Computed values

According to RPBE//rev-vdW-DF2, CH3OH(ads) → CH3O(ads) + H(ads) on Ru(0001) at a CH3 precoverage of 5.9 nm⁻² (surface cell area 1.02 nm²) (remark: not checked against measurements) has a reaction energy (each species adsorbed separately) of -0.49 eV.
At the DFT-PBEsol level, antipolar orthorhombic (Pbca) Hf0.5Zr0.5O2 with Zn on 3.12% of the cation sites and W on 3.12% of the cation sites (stress-free, one quasi-random Hf15Zr15ZnWO64 cell) (remark: not checked against measurements) shows an energy relative to the polar Pca21 phase of -13.2 meV per formula unit.
According to LC-ωPBE-D3(BJ)/SMD//B3LYP-D4 with no outer waters, the aqueous conversion of [NbO(C2H3O2)(C2H4O2)(OH)2(H2O)] (distorted octahedral, singlet, ligand bound by 2 carboxyl O, protonated at carboxyl O) to [NbO(C2H3O2)(C2H4O2)(OH)2] (octahedral, singlet, ligand bound by 3 carboxyl O, protonated at carboxyl O) (balanced by liquid water; ligand, in any protonation state: acetate) (remark: not checked against measurements) has a standard Gibbs energy change at 25 °C of 1.9 kJ/mol.
At the transition-state theory on HSE06-D3(BJ)//r2SCAN+rVV10 level, the reaction O-AlMe(OiPr)* + N2O → O-Al(OMe)(OiPr)* + N2 (oxidant's insertion; following O-H* + AlMe2(OiPr) → O-AlMe(OiPr)* + CH4; the grafted Al is bonded to one O and one OH of the surface) on α-cristobalite SiO2(101) with 4.9 single silanols per nm² (1.63 nm² cell) (remark: not checked against measurements) shows a log10 of the rate constant of crossing the barrier in s⁻¹ (from the adsorbed state, 300 °C) of -5.4 and a log10 of the rate constant of crossing the barrier in s⁻¹ (from the adsorbed state, 400 °C) of -2.8.
At the HSE06-D3(BJ)//r2SCAN+rVV10 level, the etch step I(g) → I (on the site's own Ge), with none of the surface's bonds parted (the first reaction of I• near the Ge-Ge back bond of (*Ge)3GeI) on Ge(111), with one H on each top Ge atom (1.25 nm² cell) (remark: this method missed its lab check on barriers; a barrierless path may exist; a lower path may exist; another bond may react more easily; its electronic state is in doubt; semilocal DFT tends to lower or remove radicals' barriers; the product is barely a minimum; the saddle may be that of another motion) shows a reverse barrier of 0.00 eV.
According to DD-PBE0 on r2SCAN geometries, an added nickel atom in amorphous SiO2 with OH/Si = 1/6 (in charge state +2, EF = (E_VBM + E_CBM)/2, averaged over the most favourable site per cell) (remark: not checked against measurements; the glass is a bond-switching model) has a solution energy (against a free Ni atom) of -2.46 eV.
According to PBEsol ΔSCF on r2SCAN+rVV10 geometries, a surface O atom (bonded to O and 5 La; 3.4 Å below the adsorbate-free surface's top heavy atom) beside reacted Cl2 (split into 2 × Cl (on La)) on hydroxylated (0001) surface of hexagonal La2O3 with 10.0 OH groups per nm² (surface coverage 0.83 nm⁻²) (remark: its lab check passed, but had no case like this; one of several forms of this termination; the surface is metastable, as it has a lower form; other products may be lower; a little less sure, as it converged slowly) has a core-level O 1s binding energy (from the vacuum level of the adsorbate-free surface, calibrated to one measured line) of 535.15 eV.
At the DFT (r2SCAN) level, an O atom (bonded to 3 In; 3.45 Å from the defect) at interstitial H (charge -1; as a hydroxyl; nearest metals In at 2.6 Å, In at 2.7 Å, In at 2.8 Å, Zn at 3.2 Å and In at 3.2 Å) in amorphous indium gallium zinc oxide with an atomic ratio of In:Ga:Zn = 4:1:1 (remark: such values missed their lab check; a learned potential made the glass; it may ionize in a larger cell; metals trap two of the electrons, and in HSE06 such forms are almost never as stable as charge +1) shows a quadrupole coupling C_Q of ¹⁷O of 4.95 MHz and a field-gradient asymmetry η of 0.23.
According to hybrid DFT (HSE06), F on C's site next to vanadium (V, which isn't a vacancy) on Si's site in 4H-SiC (space group P63mc) (4H polytype, charge +1, spin 3/2, on the hexagonal site of C and the quasi-cubic site of Si, about C1 symmetry, nucleus: Si with 3 C at 1.85 to 1.87 Å, 3.16 Å from the atom with the most spin) (remark: this charge is never the stable one; a state with opposed spins is lower; the ground state is unsure) has a net spin on the atom (in its Voronoi cell) of 0.425 electrons, a net s spin on the atom (in its PAW sphere) of 0.031 electrons, a net p spin on the atom (in its PAW sphere) of 0.169 electrons and a net d spin on the atom (in its PAW sphere) of 0.006 electrons.
At the r2SCAN on HSE06 geometries level, Ga on Hf's site next to La on Hf's site in HfZrO4 (space group Pc) (polar orthorhombic phase, Hf and Zr in alternate (001) planes, charge -1, spin 1/2, about C1 symmetry, nucleus: La with 8 O at 2.31 to 2.93 Å, part of the defect, 4.48 Å from the atom with the most spin) (remark: this charge is never the stable one) shows a net spin on the atom (in its Voronoi cell) of 0.019 electrons.
At the HISS + one-dimensional multiphonon theory with HSE06 coupling level, the B-S pair (B_Si–S_Si) in Si (spin magnetic moments of 0 and 1 μB in charge states +1 and 0, respectively) (remark: from an extrapolated curve; other routes probably dominate; such values missed their lab check badly, and real capture can be far faster) shows a direct multiphonon capture cross-section at 300 K (electron capture at charge +1) of 1.7e-15 cm².
According to optB88-vdW//rev-vdW-DF2, the reaction Ni(EtCp)2* → Ni(EtCp)* + (EtCp)* on Al/Ni-terminated NiAl(110) precovered with 4.9 C2H5 per nm² (surface cell area 1.64 nm²) (remark: the same calculation in rev-vdW-DF2 missed its lab check on clean surfaces' barriers; only an estimate, as no saddle converged) has an activation barrier from the adsorbed reactant of 1.83 eV and an energy of the transition state relative to the gas-phase reactant of 0.65 eV.
According to optB88-vdW//rev-vdW-DF2, the reaction Hf(N(CH3)2)4* + H* → Hf(N(CH3)2)3* + HN(CH3)2* on Hf/N-terminated HfN(100) (remark: the same calculation in rev-vdW-DF2 missed its lab check; the saddle is only one stage's, and another may be higher; a lower minimum lies just before the saddle; DFT didn't follow the whole path) has an activation barrier from the separately adsorbed reactants of 1.76 eV.
According to B2GP-PLYP-D3(BJ)//ωB97X-D3(BJ), the gas-phase ion-pair formation e⁻ + CrO2(OH)(OtBu) → CrO2(OH)⁻ + OtBu⁺ (rearranged) + e⁻ (remark: not checked against measurements; the double hybrid and the other functionals disagree) has a thermochemical threshold energy at 0 K of 8.07 eV.
According to DFT (r2SCAN), vacancy-mediated migration of Cr in RhAl (space group Pm-3m) (at an Al lattice site with a paired Al vacancy, rich limits bounded by the pure elements or by spontaneously forming vacancies, no competing compounds included) (remark: this method missed its lab check; diffusion in real samples may be far faster) has an activation energy of diffusion with equilibrium vacancies (Rh-rich) of 3.01 eV and an activation energy of diffusion with equilibrium vacancies (Al-rich) of 4.79 eV.
According to DFT (r2SCAN), the recoil ejection of MgF from the surface of initially clean MgO(100) in which O is replaced by 2 F, 0.7 per square nanometre (outward-normal kick to the whole MgF group incl. shared ligands, 4 Mg-O, 1 Mg-F and 1 F-Mg bonds to the surface, Mg 1.41 Å below the highest atom, 1.41 nm² cell, 0 K) has a mean length of its Mg-O bonds to the surface (before the kick) of 2.17 Å, a length of its Mg-F bond to the surface (before the kick) of 2.36 Å, a length of its F-Mg bond to the surface (before the kick) of 2.05 Å, a Mg-F bond length within the group (before the kick) of 2.04 Å, a total Bader charge of the group (before the kick) of 0.81 e and a Bader charge of the kicked Mg (before the kick) of 1.70 e.
According to DFT (r2SCAN), a Zn atom (bonded to 4 O; 3.17 Å from the defect) at an O vacancy (charge +2; the missing O was bonded to 2 In, 1 Ga and 1 Zn; nearest metals In at 1.9 Å, Ga at 2.0 Å, In at 2.6 Å, In at 2.9 Å and Zn at 3.2 Å) in amorphous In-Ga-Zn oxide (In:Ga:Zn = 3:1:2) (remark: such values missed their lab check; a learned potential made the glass; includes a lasting rearrangement of the glass; the sign means little, as η is near 1) has a quadrupole coupling C_Q of ⁶⁷Zn of -20.9 MHz and a field-gradient asymmetry η of 0.96.
According to PBE0-D3(BJ)/SMD//B3LYP-D4, the aqueous cleavage of the W-O bond of WO2(OH)-OWO2OH (a cluster model of WO3) by Cl⁻ (3 further explicit waters, etchant at 1 mol/L, a path on which the metal first binds the new group) (remark: this method missed its lab check; no saddle was found, so a constrained structure stands in for it; includes the metal's uptake of water; the metal may hold too few waters; forms with a further bridge, which can be much lower, were left out) has a Gibbs energy of the second transition state relative to the separated reactants (W-O breaks, 25 °C) of 3.5 kJ/mol.
According to DFT-PBEsol, the (30-31)[1-210] symmetric tilt grain boundary in hcp Ti (remark: the same calculation in r2SCAN missed its lab check; may depend on the cell's size) has a grain boundary energy of 0.586 J/m².
According to rev-vdW-DF2, an ordered monolayer of the phosphonic acid C11H26NO3P (R-PO(OH)2 → RPO3H* + ½ H2, R = 11-aminoundecyl) on pristine (110) facet of Mo (4.77 molecules per square nanometre, with 1 in the computational cell) (remark: this kind of calculation missed its lab check; such changes were mostly too negative; its size may be too small, as electrons can leak through the layer) has a change in work function on coating of -3.28 eV.
According to B3LYP-D4/C-PCM with 12 explicit outer waters, the aqueous species Pb(C2O4)(OH)(H2O)2⁻ (square pyramidal, singlet, ligand bound by 2 carboxyl O; ligand, in any protonation state: oxalate) has a mean bond length from Pb to the ligand's carboxyl O of 2.526 Å, a mean bond length from Pb to hydroxide of 2.291 Å, a mean bond length from Pb to water of 2.724 Å, a number of hydrogen bonds donated to the outer waters of 3 and a number of hydrogen bonds accepted from the outer waters of 7.
At the DFT (r2SCAN) level, MgZnO2(Pmc21):Cl_O 3.12%, 1.3×10²¹ cm⁻³ (ordered alloy, periodic array of neutral dopants, site beside 2 Mg and 2 Zn, at the undoped r2SCAN lattice, site symmetry m) (remark: the same calculation in HSE06 missed its lab check; another form is close in energy, and other methods may prefer it) shows a change from spin-orbit coupling in the optical effective mass (undoped host with as many electrons in rigid bands) of 0.0 %.
According to rev-vdW-DF2, an ordered monolayer of the phosphonic acid C12H24F3O3P (R-PO(OH)2 → RPO3H* + ½ H2, R = 12,12,12-trifluorododecyl) on bare Cu(100) (3.16 molecules per nm², 1 per cell) (remark: not checked against measurements) has a reaction energy per molecule (from the uncoated surface and the gas, negative if favourable) of -2.48 eV, a reaction energy per area (from the uncoated surface and the gas, negative if favourable) of -7.8 eV/nm² and a work function of the uncoated surface of 4.81 eV.
At the hybrid DFT (HSE06) level, Re on the Al site (Re_Al) in α-Al2O3 (spin magnetic moments of 0 and 1 μB in charge states +4 and +3, respectively) (remark: an unsure charge correction; such barriers missed their lab check, and real ones can be far lower) shows a classical capture barrier from the configuration-coordinate curves (hole capture at charge +3) of 0.07 eV and a Marcus capture barrier (hole capture at charge +3) of 0.07 eV.
At the harmonic transition-state theory on rev-vdW-DF2 level, the reaction Rh(acac)3* → Rh(acac)2* + acac* on Rh(111) precovered with 3.2 C2H5 per nm² (1.57 nm² cell, acac: acetylacetonate) (remark: this method missed its lab check on clean surfaces' barriers; any barrier to entering the layer is left out; DFT didn't follow the whole path; may be too fast, as any rise to the separated fragments isn't counted) shows a log10 of the reaction probability per collision from the gas (300 °C, if the layer doesn't block it) of -8.5.
According to HSE06-D3(BJ)//r2SCAN+rVV10, the ligand transfer Cl* + H(Me2amd) → Me2amd* + HCl (Me2amd = N,N'-dimethylacetamidinate), which hands Me2amd to a top Hf atom (originally bonded to 4 O and 3 Cl) on chlorinated m-HfO2(-111) with 9.2 Cl/nm² (1.31 nm² surface cell) (remark: r2SCAN+rVV10 missed its lab check on barriers; a lower path may exist; a surface atom is also pulled from its site; includes a rearrangement after desorption; includes the strain of a crowded layer; the saddle may be that of another motion) has an overall barrier (largest rise from any state to a later one, desorption included) of 2.54 eV.
At the RPBE//rev-vdW-DF2 level, Br loss from SiBr3I* to give SiBr2I* and Br* on the Si-terminated (210) facet of HfSi (axis convention b < c < a) (remark: an adsorbate has partly split; a pose with a barely broken bond is lower; a lower path, on which other bonds change too, may exist; the barrier may be too low, as DFT didn't follow the whole path; it probably has a faster way to split) shows an activation barrier from the adsorbed reactant of 0.27 eV.
At the HSE06 on r2SCAN geometries level, a Ga atom (neighbours O at 1.87, 1.92, 2.13 and 2.18 Å; H at 1.55 Å; nearest metal Ga at 2.87 Å; 1.55 Å from the defect) at an O vacancy holding one H (charge +1; as H on metal; the missing O was bonded to 2 In and 1 Ga; nearest metals Ga at 1.9 Å, In at 2.7 Å, Ga at 3.0 Å, Ga at 3.2 Å and In at 3.2 Å) in amorphous In-Ga oxide (In:Ga = 1:2) (remark: such values missed their lab check; a learned potential made the glass) shows a quadrupole coupling C_Q of ⁷¹Ga of -40.7 MHz and a field-gradient asymmetry η of 0.47.
At the DFT (r2SCAN) level, Al-site Be at a c-type TSD in AlN (space group P63mc) ([0001] Burgers vector, [0001] line, energetically preferred core among those found, defect–defect distance along the line 10.0 Å) shows a distance from Be to its nearest atom (at the core, charge -1) of 1.57 Å, a Löwdin charge of Be (at the core, charge -1) of 1.58 e, a distance of its best site from the core's centre (charge -1) of 0.9 Å and an excess Voronoi volume of its best site in the clean core (charge -1) of 11.7 %.
According to DFT (r2SCAN), Os on the Mo site (Os_Mo) in Mo2C (space group Pbcn) (Δμi ≤ 0 and vacancy E_f ≥ 0 as the only bounds on the rich limits, no limits from other compounds) (remark: not checked against measurements) has a solution energy (Mo-rich, Os from bulk Os) of 1.17 eV and a solution energy (C-rich, Os from bulk Os) of 0.92 eV.
According to G0W0@ωB97X-D3(BJ)//ωB97X-D3(BJ), gaseous SnH(NH2)2 (name: diamidohydridotin) (remark: not checked against measurements) has a binding energy of occupied level 1 (counted from the highest, with levels of like energy grouped) of 7.7 eV, a binding energy of occupied level 2 (counted from the highest, with levels of like energy grouped) of 9.3 eV, a binding energy of occupied level 3 (counted from the highest, with levels of like energy grouped) of 10.0 eV, a binding energy of occupied level 4 (counted from the highest, with levels of like energy grouped) of 10.1 eV, a binding energy of occupied level 5 (counted from the highest, with levels of like energy grouped) of 10.9 eV and a binding energy of occupied level 6 (counted from the highest, with levels of like energy grouped) of 11.7 eV.
At the r2SCAN+rVV10//rev-vdW-DF2 level, the reaction Al(N(CH3)2)3* → Al(N(CH3)2)2* + N(CH3)2* on Al-terminated θ-CuAl2(001) precovered with 21.9 Cu per nm² (surface cell area 1.83 nm²) (remark: the same calculation in rev-vdW-DF2 missed its lab check on clean surfaces' barriers; the layer has a lower arrangement that the search missed; the surface itself rearranges; the layer rearranges into a lower form than its reference; the layer is metastable) shows an energy of the transition state relative to the gas-phase reactant of -2.89 eV and an energy of the transition state less that on the clean surface, both relative to the gas of -1.06 eV.